Q: What does r²SCAN+U give for LiCe2Cl6 [P21/c]?
A: The saturation magnetization is 0.16 T and the spin polarisation P(EF) is 100 %.

Q: What does r²SCAN+rVV10 give for Y₇Te₂ [Pnma]?
A: The atomic volume is 31.0 Å3/atom.

Task: estimate the r²SCAN+rVV10 result for C5H6AgNO3 [P21/c].
Answer: elastic tensor component C44 7.3 GPa, elastic tensor component C55 16.5 GPa, elastic tensor component C66 11.8 GPa, elastic tensor component C15 11.9 GPa, elastic tensor component C25 2.2 GPa and elastic tensor component C35 7.9 GPa

Q: What does r²SCAN+rVV10 shifted to the HSE06 gap give for C₉H₉Cl₂NO [P1̄]?
A: The energy at which direct absorption first reaches 1 per micrometre is 4.30 eV, the computed onset energy in excess of the band gap Eg is 0.00 eV, the energy at which direct absorption first reaches 10 per micrometre is 4.46 eV, the α at 589 nm (direct transitions only) is 0.00 per μm and the limiting efficiency of a 0.5-micrometre-thick solar cell based on the direct absorption spectrum is 0.0 %.

Task: estimate the r²SCAN result for BaLaZrN₃ [P2₁/m].
Answer: Bader partial charge averaged over Ba sites 1.35 e, Bader partial charge averaged over La sites 1.79 e, Bader partial charge averaged over Zr sites 2.21 e and Bader partial charge averaged over N sites -1.79 e

Task: estimate the r²SCAN result for alpha-Cr₅Al₈.
Answer: rigidity modulus 63.0 GPa, Young's modulus of elasticity 154 GPa, Poisson ratio 0.22, D_calc 4.08 g/cc, bulk modulus under hydrostatic loading 91.8 GPa and universal anisotropy 0.01
In experiments on it, the density is 4.22 g/cm³ (γ, quenched from 1215 C, measured density).

Q: What does r²SCAN+U give for Li₃Cr₃TiO₈ [R3̄m]?
A: The electron density-of-states effective mass is 6.2 m_0, the NC (300 K) is 3.9e+20 per cm³, the E(next same-spin CB) − E(lowest CB) is 0.00 eV, the effective hole mass is 3.5 m_0, the valence band DOS mass is 4.5 m_0 and the valence band effective density of states Nv at 300 K is 2.4e+20 per cm³.

Q: What does r²SCAN give for Sc₂Zn₂Ga [Cmmm]?
A: The Sc-3d N(EF) per eV per Sc atom is 1.24, the Zn-3d N(EF) per eV per Zn atom is 0.018, the Ga-4s N(EF) per eV per Ga atom is 0.019 and the Ga-4p N(EF) per eV per Ga atom is 0.30.

Q: What does r²SCAN give for K₃PaV₂O₈ [C2/m]?
A: The computed direct band gap is 0.70 eV and the bandgap calculated with spin–orbit coupling (SOC) is 0.62 eV.

Task: estimate the r²SCAN result for Li₂MgCdCl₆ [R3].
Answer: atomic volume 20.8 Å3/atom

Task: estimate the r²SCAN+rVV10 result for Y₃Bi₂As [I4/mmm].
Answer: optical dielectric constant (real part, 633 nm) 9.2 and ε2 at 633 nm 12

Task: estimate the r²SCAN+U result for Ba₂CaYCo₈O₁₄ [P1].
Answer: atomic volume 13.6 Å3/atom

Task: estimate the r²SCAN result for SrGa₆ [P4/mmm].
Answer: D_calc 5.75 g/cc

Q: What does HSE06 give for Ag₂CuNpO₆ [C2/m]?
A: The computed energy gap is 0.65 eV.

Task: estimate the r²SCAN result for Hg2VO3(AsO4) [Cm].
Answer: energy spacing of the two uppermost valence bands 0.62 eV

Task: estimate the r²SCAN result for Ca3Pt2Al2 [Pbcm].
Answer: ωp 2.15 eV, root-mean-square Fermi velocity 3.14 ×10⁵ m/s, ρλ 36.9 ×10⁻¹⁶ Ω m², minimum plasma frequency 1.46 eV, ħω_p (max) 2.83 eV and ρλ product along the best axis 24.0 ×10⁻¹⁶ Ω m²